Calculations on KO₂Cl (space group C2/c) with DFT-PBEsol yield a ⟨d⟩ from the K site to its 6 NNs of 2.756 Å.
With DFT-r2SCAN, we obtain for Cs3KAuI2Cl (space group Pm) a ⟨d⟩ from the K site to its 6 NNs of 3.534 Å.
With DFT-PBEsol, we obtain for KClF₂ (space group C2/m) a ⟨d⟩ from the K site to its 6 NNs of 2.681 Å.
With DFT-r2SCAN, we obtain for ordered K₃AuI₀.₅Br₁.₅ (space group C2) a ⟨d⟩ from the K site to its 6 NNs of 3.360 Å.
Calculations on K₃Tl₂InO₆ (space group C2/m) with DFT-r2SCAN yield a ⟨d⟩ from the K site to its 6 NNs of 2.718 Å.
Calculations on Gd₃KNa₂S₆ (space group C2/m) with DFT-PBEsol yield a ⟨d⟩ from the K site to its 6 NNs of 3.038 Å.
Calculations on K₄AuI₂Cl (space group P2/m) with DFT-r2SCAN yield a ⟨d⟩ from the K site to its 6 NNs of 3.399 Å.
With DFT-PBEsol, we obtain for K3AlGa2O6 (space group C2/m) a ⟨d⟩ from the K site to its 6 NNs of 2.622 Å.